Calculated properties

With r²SCAN+rVV10, we obtain for K3Sm2ErS6 in C2/m, #12 (remark: 4f levels left out) a calculated smallest direct band-gap energy Eg,dir of 2.94 eV. With r2SCAN, we obtain for EuBS3O12 in C2/c, #15 a second-order elastic constant C44 of 28.7 GPa, a second-order elastic constant C55 of 25.8 GPa, a second-order elastic constant C66 of 41.4 GPa, a second-order elastic constant C15 of -5.9 GPa, a second-order elastic constant C25 of -6.8 GPa and a second-order elastic constant C35 of -8.8 GPa. With r2SCAN, we obtain for kappa-Ga2O3 in Pna21 an energy separation between the two highest valence bands of 0.00 eV. Calculations on RbAuBr4 in P21/c with r²SCAN+rVV10 yield a hydrostatic pressure coefficient of the energy gap of -73.3 meV/GPa, a calculated bandgap volume deformation potential αV of 1.05 eV, a calculated direct-gap volume deformation potential aV of 0.30 eV and a bulk modulus −V(∂P/∂V) of 14.3 GPa.